Simulation summary

Crystal  Symmetry  Case  Functional  Result
Ge5Si9  C2, No. 5  -  PBE  lattice constant a 12.46 Å; lattice constant b 5.572 Å; lattice constant c 8.809 Å; density 3.379 g/cm³; mean distance to the nearest neighbour 2.396 Å; β of the conventional cell 98.13 °
intermetallic Ru4Ir3  P3m1, No. 156  uniaxial strain ∥ [11-20]: -0.75%  CHGNet 0.3.0 (machine-learned potential)  energy relative to the unstrained cell 0.481 meV/atom; uniaxial stress, positive in tension -1.511 GPa